Formula, Space group, Theory, Result
orthorhombic Ba2Ge2Te5, "Pna21, orthorhombic", r2SCAN+rVV10 shifted to the HSE06 gap, refractive index n along [100] at λ = 589 nm 3.90; refractive index along the b axis at 589 nm 3.66; refractive index along the c axis at 589 nm 3.48
tetragonal SrAgSeF, "P4/nmm, tetragonal", DFT-r2SCAN, mean Bader effective charge Q_B of Ag 0.24 e; mean Bader effective charge Q_B of Sr 1.63 e; mean Bader effective charge Q_B of Se -1.01 e; mean Bader effective charge Q_B of F -0.87 e
V2WPt8, C2/m, DFT-r2SCAN, abs(m_spin) on V (SOC) 1.26 μB
tetragonal Sr2MgAu3Zn4, "P-4m2, tetragonal", DFT-r2SCAN, imaginary dielectric function ε_2 (interband only) at 0.5 eV 71; imaginary dielectric function ε_2 (interband only) at 0.75 eV 45; imaginary dielectric function ε_2 (interband only) at 1 eV 30; imaginary dielectric function ε_2 (interband only) at 1.25 eV 24; imaginary dielectric function ε_2 (interband only) at 1.5 eV 21; imaginary dielectric function ε_2 (interband only) at 2 eV 13
Rb2RuBr2F4, P-1, DFT-r2SCAN, Rb 4p PDOS per atom integrated over occupied states 6.0; occupied Rb 4p band center relative to the valence band maximum -9.88 eV; Ru 4d PDOS per atom integrated over occupied states 5.9; occupied Ru 4d band center relative to the valence band maximum -3.65 eV; Br 4p PDOS per atom integrated over occupied states 5.4; occupied Br 4p band center relative to the valence band maximum -2.13 eV
orthorhombic La2AuGe3, "Fmmm, orthorhombic", DFT-r2SCAN, Ge 4s PDOS per atom integrated over occupied states 1.3; mean energy of the filled germanium 4s states measured from the Fermi level -9.25 eV; Ge 4p PDOS per atom integrated over occupied states 2.9; mean energy of the filled germanium 4p states measured from the Fermi level -3.35 eV
hexagonal Ca2CuAl3, "P63/mmc, hexagonal", DFT-r2SCAN, formation energy from the elements -0.33 eV per atom
rhombohedral RbOsCl6, "R-3m, rhombohedral", r2SCAN+rVV10, calculated VBM–CBM gap 1.29 eV
tetragonal PrNi2Bi2, "P4/nmm, tetragonal", DFT-r2SCAN, CIELAB lightness L* 77; CIE a* 0.00; b* coordinate in CIELAB colour space 10; C*_ab 10
HfAl8, I4/mmm, DFT-r2SCAN, 400–700 nm absorption cross section per volume of a sphere in water in the small-particle limit 6.7 μm²/μm³; 700–1350 nm absorption cross section per volume of a sphere in water in the small-particle limit 1.8 μm²/μm³
Ca2Cu6Sb5, I4/mmm, DFT-r2SCAN, 400–700 nm absorption cross section per volume of a sphere in water in the small-particle limit 12 μm²/μm³; 700–1350 nm absorption cross section per volume of a sphere in water in the small-particle limit 5.5 μm²/μm³
hexagonal ScCoGe, "P-62m, hexagonal", DFT-r2SCAN, "ω_p 2.42 eV; v_F,rms 3.62 ×10⁵ m/s; ρ·λ 33.3 ×10⁻¹⁶ Ω m²; lowest free-carrier plasma energy 1.17 eV; largest intraband plasma frequency 3.85 eV; ρ_0λ along the best axis 13.9 ×10⁻¹⁶ Ω m²"
monoclinic RbFePuSe3, "P21/m, monoclinic", r2SCAN+rVV10, V_zz at the Rb nucleus -2.61 ×10²¹ V/m²; asymmetry parameter of the electric field gradient at Rb 0.24; magnitude of the Rb quadrupole coupling constant 8.42 MHz; highest Rb NQR frequency 4.25 MHz; V_zz at the Fe nucleus -6.06 ×10²¹ V/m²; asymmetry parameter of the electric field gradient at Fe 0.71
rhombohedral RbAg2Zn2Br7, "R32, rhombohedral", r2SCAN+rVV10, Br 4p PDOS per atom integrated over occupied states 5.6; occupied Br 4p band center relative to the valence band maximum -1.76 eV
orthorhombic NaMnSeS, "Pmmn, orthorhombic", DFT-r2SCAN, V_zz at the Na nucleus -0.80 ×10²¹ V/m²; asymmetry parameter of the electric field gradient at Na 0.78; magnitude of the Na quadrupole coupling constant 2.01 MHz; highest Na NQR frequency 1.10 MHz; V_zz at the Mn nucleus 2.95 ×10²¹ V/m²; asymmetry parameter of the electric field gradient at Mn 0.29
rhombohedral Ni3Rh3S8, "R-3m, rhombohedral", DFT-r2SCAN, mean Bader effective charge Q_B of Ni 0.65 e; mean Bader effective charge Q_B of Rh 0.61 e; mean Bader effective charge Q_B of S -0.47 e